| Compound | Case | Functional | Remark | Core-level Co 2p3/2 binding-energy shift (relative to the substrate's own line) [eV] |
|---|---|---|---|---|
| clean Co(0001) | surface Co atom (bonded to 9 Co, and to C and Al of the adsorbate; 0.1 Å above the adsorbate-free surface's top heavy atom) beside intact adsorbed AlMe2Cl, coverage 1.19 per nm² | PBEsol ΔSCF on r²SCAN+rVV10 geometries | its lab check passed, but had no case like this; partly dissociated, with a bond stretched by over 18%; at best metastable, as a reacted form is lower; about the mean of a spin-split line | -0.03 |